Calculated properties

Calculations on a neutral missing Al atom (VAl) (10-fold site) in CaFe4Al8 (space group I4/mmm, no. 139) (cell size N_atoms = 26) with DFT (PBEsol) (remark: doubtful: it relaxed to a cell whose proportions differ from the given one's by over 8%) yield a density of states within about 0.4 eV of the Fermi level of 0.662 states/eV per atom, a spin polarisation near the Fermi level of -24.49 %, a net spin moment of the cell of 10.78 μB and a largest spin moment on one atom of 1.474 μB.

With DFT-LDA, we obtain for Mo2Ga2C (space group P63/mmc, no. 194) a density of states within about 0.4 eV of the Fermi level of 0.430 states/eV per atom.

Calculations on a neutral missing Sn atom (VSn) (site 3 of 3) in Ba2AgZn3Sn4 (space group P-4m2, no. 115) (cell size N_atoms = 30) with hybrid DFT (HSE06) yield a density of states within about 0.4 eV of the Fermi level of 0.327 states/eV per atom.

With rVV10, we obtain for an As substitutional on S (AsS) (site 6 of 6) in NbSnS3Se (space group P3m1, no. 156) (on 1 of 18 sublattice sites) a density of states within about 0.4 eV of the Fermi level of 0.380 states/eV per atom.

With optB86b-vdW, we obtain for a Cd substitutional on Al (CdAl) (4-fold site) in La2CuZn4Al3 (space group P-4m2, no. 115) (doped with 6.67% cadmium) a density of states within about 0.4 eV of the Fermi level of 0.483 states/eV per atom.

With vdW-DF3-opt2, we obtain for neutral interstitial Ti (Ti_i) in NbTi3O8 (space group Pmm2, no. 25) (cell size N_atoms = 24) a density of states within about 0.4 eV of the Fermi level of 0.686 states/eV per atom.

Calculations on HfNbTe4 (space group P-3m1, no. 164) with DFT (r2SCAN) yield a density of states within about 0.4 eV of the Fermi level of 0.435 states/eV per atom.

Calculations on Ba6Sr8Ni (space group R-3, no. 148) with DFT (PBEsol) yield a density of states within about 0.4 eV of the Fermi level of 1.338 states/eV per atom, a shear modulus (Hill average) of 6.41 GPa, a Young's modulus (Hill average) of 16.22 GPa, an elastic constant C11 of 23.69 GPa, an elastic constant C12 of 7.04 GPa and an elastic constant C13 of 3.90 GPa.